monoclinic In₅Ga₃Te₄Se₄ (Cm) by r2SCAN+D3(BJ) → mh* (harmonic average over directions) 0.361 m_0
cubic manganese(IV) oxide (001) (Fd3̄m), 8.0 Å thin film by N12-SX (remark: not the ground state) → calculated bandgap energy 2.10 eV; vs experiment: bulk MnO2 (pyrolusite, P42/mnm): band gap = 0.25 eV